Li4Br3Cl (Pm-3m), +2.25% shear strain between [001] and [110] by PET-OMat-S+D3(BJ) (machine-learned potential) => energy relative to the unstrained cell 0.651 meV/atom, shear stress 0.507 GPa
WNbS2Se2, sheet by GGA-PBE => lattice constant a 3.342 Å, lattice constant b 5.800 Å, mean distance to the nearest neighbour 2.474 Å, height between the outermost atoms 3.255 Å, shortest distance from Se to its first shell of neighbours 2.557 Å, longest distance from Se to its first shell of neighbours 2.614 Å
orthorhombic Co2PAs (Pmc21), biaxially strained by -3.6% in the (001) plane by GGA-PBEsol (remark: doubtful) => energy relative to the unstrained cell 31.62 meV/atom
Mo2Co3Pt3 (Pmmm) by MACE-MPA-0 (machine-learned potential) => shear modulus (Hill average) 129.7 GPa, Young's modulus (Hill average) 332.1 GPa
RuCoSi4 (R-3m), at 16 GPa by GGA-PBE => theoretical band gap 0.00 eV
LiPd2Sb (Fm-3m) by GGA-PBE => density of states within about 0.2 eV of the Fermi level 0.420 states/eV per atom, mean Fermi velocity 7.738 10⁵ m/s, shear modulus (Hill average) 28.90 GPa, Young's modulus (Hill average) 79.50 GPa, elastic constant C11 121.6 GPa, elastic constant C12 98.82 GPa
Ge2SiC (P-6m2), at 1.5 GPa by GFN1-xTB (tight binding) => lowest optical phonon at the zone centre (negative if imaginary) -202.0 cm⁻¹
orthorhombic FeAsI (Pmn21) by GGA-PBEsol => theoretical smallest direct gap 0.609 eV
orthorhombic PtHfSi2 (Pmn21), biaxially strained by +3% in the (100) plane by PET-OMat-S (machine-learned potential) => volume 16.1 Å³ per atom
monoclinic TiVTe4 (P2/m) by rVV10 => density 6.189 g/cm³, mean distance to the nearest neighbour 2.766 Å, lattice constant a 6.579 Å, lattice constant b 3.767 Å, lattice constant c 6.595 Å, β of the conventional cell 90.14 °
tetragonal Cu3Te2 (P4mm) by r²SCAN => volume 19.6 Å³ per atom
monoclinic Hf4Se3S5 (Cm), 50% unlike-species pairs, Cm ordering by HSE => theoretical smallest direct gap 1.458 eV
tetragonal AgLi2F6 (P-421m) by SevenNet-0 (machine-learned potential) (remark: without LO-TO splitting) => highest zone-center phonon frequency 474 cm⁻¹
tetragonal ZnBeS2 (I-42d) by TASK => mean electron effective mass 0.39 electron masses
cubic AlNaCs2Cl6 (Fm-3m) by GGA-PBEsol => Poisson's ratio (Hill average) 0.255, longitudinal speed of sound in a polycrystal 3.581 km/s, transverse speed of sound in a polycrystal 2.052 km/s, elastic Debye temperature 227.6 K
monoclinic NbLiSe3 (C2/m) by SevenNet-l3i5 (machine-learned potential) (remark: doubtful: it relaxed to a cell whose proportions differ from the given one's by over 8%; without LO-TO splitting) => highest zone-center phonon frequency 277 cm⁻¹